Crystal & Space group & System & Functional & Calculated widest gap near the Fermi level [eV] & Calculated gap between filled and empty levels [eV] & Net spin moment of the cell [μB] & Largest spin moment on one atom [μB] \\
\hline
sodium strontium indium bromide (NaSr$_2$InBr$_6$) & R3, no. 146 & neutral missing bromine atom (VBr) (site 1 of 2), 30-atom supercell & HSE06 & 2.467 & 1.223 & 1 & 0.165 \\